Calculated properties

Q: What does MACE-MPA-0 (machine-learned potential) give for Y<sub>5</sub>ScNi<sub>2</sub>Zn<sub>4</sub> (C2/m) (remark: doubtful: the cell and its end members may not have kept one structure)?
A: The enthalpy of mixing ΔH<sub>mix</sub> from the Cmmm end members Sc<sub>3</sub>NiZn<sub>2</sub> and Y<sub>3</sub>NiZn<sub>2</sub> is 16.04 meV/atom.

Q: What does PET-OMat-S+D3(BJ) (machine-learned potential) give for a cobalt atom occupying an arsenic lattice site (site 1 of 2) in monoclinic As<sub>2</sub>Se<sub>3</sub> (1 in 16) (remark: doubtful: it relaxed to a cell whose proportions differ from the given one's by over 8%)?
A: The substitution energy E<sub>sub</sub> is 0.9 eV.

Q: What does HSE give for Cs2TeCl4I2 (I4/mmm)?
A: The median photon energy hν for optical transitions is 5.614 eV.

Q: What does GGA-PBEsol give for a platinum atom occupying a chromium lattice site in K<sub>2</sub>LiCrF<sub>6</sub> (Fm-3m) (1 in 4) (remark: doubtful: the moment doesn't fit the electron count, so bands are partly filled on this k-mesh)?
A: The total magnetic moment per cell is 9.002 Bohr magnetons and the maximum local spin moment is 2.784 Bohr magnetons.

Q: What does r2SCAN+SOC give for CdS(1 1 0) surface (P4<sub>2</sub>/mnm) (7.5 Å film) (remark: doubtful: it includes the strain energy of another functional's geometry)?
A: The E<sub>surf</sub> is 1.2 J/m2.

Q: What does HSE give for Ge<sub>15</sub>C (P1)?
A: The mean density of states in a window of roughly ±0.4 eV centred on E<sub>F</sub> is 0.033 states/eV per atom.

Q: What does r²SCAN give for ZrFeRhGa (F-43m)?
A: The formation energy per atom is -0.5 eV/atom.

Q: What does r2SCAN+SOC give for Ba<sub>2</sub>Ag<sub>2</sub>Cu<sub>2</sub>Se<sub>3</sub>S (Cm) (remark: doubtful)?
A: The CBM effective mass is 0.49 m_0.

Q: What does r²SCAN give for AgInSe<sub>2</sub>(11-20) surface (R3m) (8.6 Å film)?
A: The calculated direct band gap is 1.013 eV.
In experiments on bulk AgInSe2 (I-42d), the band gap is 1.18 eV.

Q: What does GGA-PBEsol give for alpha-Fe(1 1 0) surface (11.8 Å film)?
A: The E<sub>surf</sub> is 2.9 J/m2.
In the lab, Fe (Im-3m) shows a mean surface energy of 1.95 J/m² (in ultra high vacuum or helium).

Task: estimate the HSE result for a neutral platinum antisite on the silver site in PtPd<sub>2</sub>Ag<sub>3</sub> (P-3m1) (36-atom cell).
Answer: mean density of states in a window of roughly ±0.4 eV centred on E<sub>F</sub> 0.473 states/eV per atom

Q: What does r2SCAN+rVV10 give for a magnesium atom occupying a silicon lattice site (9-fold site) in Nb<sub>5</sub>Si<sub>3</sub> (Fmmm) (1 in 12)?
A: The mean density of states in a window of roughly ±0.4 eV centred on E<sub>F</sub> is 0.354 states/eV per atom.

Q: What does N12 give for YNi<sub>2</sub>CuGa<sub>4</sub>(10-10) surface (R-3m) (4.7 Å film)?
A: The mean density of states in a window of roughly ±0.2 eV centred on E<sub>F</sub> is 0.456 states/eV per atom.

Q: What does GGA-PBEsol give for Pd8AuSn6 (R-3)?
A: The atomic volume is 19 Å³/atom.

Task: estimate the GGA-PBEsol result for a magnesium atom occupying an indium lattice site (2-fold site) in In<sub>2</sub>SnBi<sub>2</sub> (C2/m) (1 in 12).
Answer: substitution energy E<sub>sub</sub> -0.2 eV

Task: estimate the GGA-PBEsol result for Ca<sub>3</sub>CrN<sub>3</sub>(0 0 1) surface (Cmcm) (10.0 Å film).
Answer: work function 2.9 eV

Task: estimate the r²SCAN result for TaAsTe (Immm).
Answer: atomic volume 21 Å³/atom

Q: What does r2SCAN+rVV10 give for IrRh<sub>2</sub>CoAl<sub>4</sub>(11-20) surface (R-3m) (10.4 Å film)?
A: The mean density of states in a window of roughly ±0.2 eV centred on E<sub>F</sub> is 0.484 states/eV per atom.

Task: estimate the MS-PBEl result for the (10-11) surface of 4H-Ag (P63/mmc) (9.0 Å film).
Answer: calculated bandgap energy 0.0 eV
In experiments on bulk Ag (phase not stated), the band gap is 0 eV (a metal, no gap).

Task: estimate the GGA-PBEsol result for La<sub>6</sub>IrTe<sub>2</sub> (P-62m).
Answer: cell parameter a 8.708 Å, unit cell dimension c 4.001 Å, calculated density 8.094 g/cc, average nearest-neighbor distance 3.127 Å and average bond length from La to its 2 closest atoms 3.105 Å

Q: What does HSE give for Gd<sub>2</sub>CCl(11-20) surface (R-3m) (5.5 Å film)?
A: The work function is 2.8 eV.

Task: estimate the GGA-PBEsol result for a silicon atom occupying an arsenic lattice site in La<sub>4</sub>SnAsS<sub>2</sub> (P2/m) (1 in 4).
Answer: substitution energy E<sub>sub</sub> 2.0 eV

Q: What does MACE-MPA-0 (machine-learned potential) give for the (001) surface of NaO3Cl (P213) (9.9 Å film)?
A: The E<sub>surf</sub> is 0.2 J/m2.

Q: What does GGA-PBEsol give for Sc<sub>6</sub>As<sub>5</sub>Se (C2/m)?
A: The cell parameter a is 6.624 Å, the b lattice parameter is 11.47 Å, the unit cell dimension c is 6.625 Å, the calculated density is 5.062 g/cc, the average nearest-neighbor distance is 2.684 Å and the β (conventional cell) is 109.5 degrees.

Q: What does HSE give for a neutral chlorine vacancy defect in KVCl<sub>6</sub> (F-43m) (32-atom cell)?
A: The calculated electronic gap between occupied and empty levels is 1.221 eV, the total magnetic moment per cell is 1 Bohr magnetons and the maximum local spin moment is 0.959 Bohr magnetons.

Q: What does HSE give for Sr8TeSe5 (C2/m)?
A: The mean density of states in a window of roughly ±0.4 eV centred on E<sub>F</sub> is 0.174 states/eV per atom.

Task: estimate the r²SCAN result for the (11-20) surface of Pd2In3 (P-3m1) (6.8 Å film).
Answer: average nearest-neighbor distance 2.736 Å, height difference between the highest and lowest nuclei in the film 4.842 Å and shortest interatomic distance 2.683 Å

Task: estimate the r²SCAN result for Sr<sub>2</sub>HfPbO<sub>6</sub> (P2<sub>1</sub>/c) (remark: doubtful).
Answer: hole effective mass m<sub>h</sub>* harmonically averaged over directions 1.113 m_0

Task: estimate the EV93 result for Nb<sub>5</sub>MoSi<sub>2</sub> (P-4m2).
Answer: mean density of states in a window of roughly ±0.4 eV centred on E<sub>F</sub> 0.926 states/eV per atom

Q: What does HSEsol give for Sc<sub>3</sub>Zr(1 1 0) surface (P4/mmm) (6.8 Å film)?
A: The work function is 3.0 eV.

Task: estimate the optPBE-vdW result for La<sub>6</sub>AgIn<sub>5</sub> (Cmmm) (remark: doubtful: it includes the strain energy of another functional's geometry).
Answer: formation energy per atom -0.5 eV/atom

Q: What does MS-PBEl give for a titanium atom occupying a vanadium lattice site in TaV<sub>2</sub> Laves phase (Fd-3m) (1 in 16)?
A: The mean density of states in a window of roughly ±0.4 eV centred on E<sub>F</sub> is 1.333 states/eV per atom.